Simulation summary

Calculations on CrCoCl6 (chromium cobalt chloride) (space group R3, No. 146) with rev-vdW-DF2 yield a largest local spin magnetic moment μ_spin of 2.766 Bohr magnetons.
With DFT (LDA), we obtain for BiVS4 (bismuth vanadium sulfide) (space group P2/m, No. 10) (+0.75% axial strain in the [010] direction) a largest local spin magnetic moment μ_spin of 0.005 Bohr magnetons.
With DFT (PBEsol), we obtain for Cr2O3 (space group R-3c) (+1% biaxial strain in the (10-10) plane) a largest local spin magnetic moment μ_spin of 2.530 Bohr magnetons, a total energy per atom referenced to zero strain of 1.743 meV/atom and an average in-plane stress (tensile positive) of 3.260 GPa. In the lab, unstrained Cr2O3 (R-3c) shows an ordered moment of 2.8 μB (for Cr, 4.2 K).
Calculations on Ca2CoTaO6 (calcium cobalt tantalum oxide) (space group P2_1/m, No. 11) with DFT (r2SCAN) yield a largest local spin magnetic moment μ_spin of 2.980 Bohr magnetons.